{"formula": "tetragonal YPt2Ag", "sg": "I4/mmm, tetragonal", "xc": "PBEsol", "elastic stiffness constant C13 [GPa]": 134.2, "elastic stiffness constant C33 [GPa]": 227.5, "elastic stiffness constant C44 [GPa]": 80.96, "unscreened plasma energy averaged over polarisation directions [eV]": 4.822, "Drude ħω_p (ab-plane component) [eV]": 4.828, "c-axis unscreened plasma energy [eV]": 4.809}